First-principles data

scalar-relativistic PBE0 predicts that an isolated pair of neutral Si and Te atoms (lowest electronic state found, relative to the separate atoms) (remark: not checked against measurements) has an interatomic potential at 0.6 Å of 805.7 eV, an interatomic potential at 0.7 Å of 492.1 eV, an interatomic potential at 0.8 Å of 300.6 eV, an interatomic potential at 0.9 Å of 188.9 eV, an interatomic potential at 1 Å of 123.0 eV and an interatomic potential at 1.1 Å of 82.20 eV.

scalar-relativistic LDA predicts that an isolated neutral Na–Ar atom pair (lowest-lying state found, measured from the free-atom dissociation limit) (remark: not checked against measurements) has an interatomic potential at 0.4 Å of 955.8 eV, an interatomic potential at 0.45 Å of 725.4 eV, an interatomic potential at 0.5 Å of 539.7 eV, an interatomic potential at 0.6 Å of 303.5 eV, an interatomic potential at 0.7 Å of 181.3 eV and an interatomic potential at 0.8 Å of 115.5 eV.

scalar-relativistic PBE0 predicts that an isolated pair of neutral V and In atoms (lowest electronic state found, relative to the separate atoms) (remark: not checked against measurements) has an interatomic potential at 2 Å of 1.675 eV, an interatomic potential at 2.2 Å of -0.131 eV and an interatomic potential at 2.4 Å of -0.868 eV.

scalar-relativistic ωB97M-V predicts that an isolated pair of neutral P and Pt atoms (lowest electronic state found, relative to the separate atoms) (remark: not checked against measurements) has an interatomic potential at 0.6 Å of 914.3 eV, an interatomic potential at 0.7 Å of 541.3 eV, an interatomic potential at 0.8 Å of 331.0 eV and an interatomic potential at 0.9 Å of 203.3 eV.

scalar-relativistic ωB97M-V predicts that an isolated pair of neutral Cr and Mo atoms (lowest electronic state found, relative to the separate atoms) (remark: not checked against measurements) has an interatomic potential at 1.2 Å of 29.78 eV, an interatomic potential at 1.3 Å of 15.66 eV, an interatomic potential at 1.4 Å of 7.642 eV, an interatomic potential at 1.5 Å of 3.436 eV, an interatomic potential at 1.6 Å of 1.259 eV and an interatomic potential at 1.8 Å of -0.408 eV.

scalar-relativistic PBE0 gives an isolated neutral Ar–Cr atom pair (lowest-lying state found, measured from the free-atom dissociation limit) (remark: not checked against measurements) an interatomic potential at 1.1 Å of 51.56 eV, an interatomic potential at 1.2 Å of 35.13 eV, an interatomic potential at 1.3 Å of 24.13 eV, an interatomic potential at 1.4 Å of 16.59 eV, an interatomic potential at 1.5 Å of 11.41 eV and an interatomic potential at 1.6 Å of 7.885 eV.

scalar-relativistic MP2 gives an isolated neutral Li–V atom pair (lowest-lying state found, measured from the free-atom dissociation limit) (remark: not checked against measurements; less sure, as one determinant describes the pair poorly) an interatomic potential at 1.6 Å of 1.867 eV, an interatomic potential at 1.8 Å of 0.614 eV, an interatomic potential at 2 Å of -0.070 eV and an interatomic potential at 2.2 Å of -0.445 eV.

scalar-relativistic LDA predicts that an isolated neutral Tc–I atom pair (lowest-lying state found, measured from the free-atom dissociation limit) (remark: not checked against measurements) has an interatomic potential at 0.8 Å of 635.2 eV, an interatomic potential at 0.9 Å of 402.2 eV, an interatomic potential at 1 Å of 261.9 eV, an interatomic potential at 1.1 Å of 172.0 eV, an interatomic potential at 1.2 Å of 112.7 eV and an interatomic potential at 1.3 Å of 74.05 eV.

scalar-relativistic PBE0 predicts that an isolated pair of neutral Zn and Cs atoms (lowest electronic state found, relative to the separate atoms) (remark: not checked against measurements) has an interatomic potential at 0.3 Å of 9803.9 eV, an interatomic potential at 0.35 Å of 6610.3 eV, an interatomic potential at 0.4 Å of 4642.2 eV, an interatomic potential at 0.45 Å of 3265.1 eV, an interatomic potential at 0.5 Å of 2344.7 eV and an interatomic potential at 0.6 Å of 1305.0 eV.

scalar-relativistic ωB97M-V predicts that an isolated neutral K–Pb atom pair (lowest-lying state found, measured from the free-atom dissociation limit) (remark: not checked against measurements; lacks spin-orbit coupling, which matters here) has an interatomic potential at 1.6 Å of 21.24 eV, an interatomic potential at 1.8 Å of 10.57 eV, an interatomic potential at 2 Å of 5.232 eV, an interatomic potential at 2.2 Å of 2.504 eV, an interatomic potential at 2.4 Å of 0.750 eV and an interatomic potential at 2.6 Å of -0.297 eV.

scalar-relativistic LDA gives an isolated pair of neutral Hf and Pb atoms (lowest electronic state found, relative to the separate atoms) (remark: not checked against measurements) an interatomic potential at 1 Å of 332.2 eV and an interatomic potential at 1.1 Å of 212.3 eV.

scalar-relativistic PBE0 gives an isolated neutral He–Sn atom pair (lowest-lying state found, measured from the free-atom dissociation limit) (remark: not checked against measurements) an interatomic potential at 0.1 Å of 6728.7 eV, an interatomic potential at 0.125 Å of 4644.6 eV, an interatomic potential at 0.15 Å of 3382.9 eV, an interatomic potential at 0.2 Å of 2013.4 eV, an interatomic potential at 0.25 Å of 1305.5 eV and an interatomic potential at 0.3 Å of 877.0 eV.

scalar-relativistic CCSD(T) gives an isolated pair of neutral Zr and Cd atoms (lowest electronic state found, relative to the separate atoms) (remark: not checked against measurements) an interatomic potential at 2.8 Å of 0.057 eV.

scalar-relativistic ωB97M-V predicts that an isolated neutral S–W atom pair (lowest-lying state found, measured from the free-atom dissociation limit) (remark: not checked against measurements) has an interatomic potential at 0.6 Å of 892.6 eV, an interatomic potential at 0.7 Å of 527.1 eV and an interatomic potential at 0.8 Å of 323.4 eV.

scalar-relativistic r²SCAN predicts that an isolated neutral Na–Ti atom pair (lowest-lying state found, measured from the free-atom dissociation limit) (remark: not checked against measurements; r2SCAN's free Ti atom has a configuration that isn't the lowest in CCSD(T)) has an interatomic potential at 1.3 Å of 17.19 eV, an interatomic potential at 1.4 Å of 11.32 eV, an interatomic potential at 1.5 Å of 7.554 eV, an interatomic potential at 1.6 Å of 5.128 eV, an interatomic potential at 1.8 Å of 2.444 eV and an interatomic potential at 2 Å of 1.103 eV.

scalar-relativistic PBE0 predicts that an isolated neutral S–Ta atom pair (lowest-lying state found, measured from the free-atom dissociation limit) (remark: not checked against measurements; lacks spin-orbit coupling, which matters here) has an interatomic potential at 0.9 Å of 197.5 eV, an interatomic potential at 1 Å of 123.9 eV, an interatomic potential at 1.1 Å of 78.48 eV, an interatomic potential at 1.2 Å of 49.68 eV, an interatomic potential at 1.3 Å of 31.00 eV and an interatomic potential at 1.4 Å of 17.64 eV.